At the OFR2 level, MgHg2Se3 in P63mc shows a ΔHf of -0.57 eV per atom.